r2SCAN meta-GGA predicts that TaV<sub>3</sub>O<sub>8</sub> (C2/m, no. 12) has a theoretical band gap of 0.0 eV. HSE06@PBE predicts that Zr3S4Se2 (C2/m) (remark: doubtful: the step to a band edge, which was taken from another method's bands, may not hold here) has a theoretical band gap of 1.3 eV.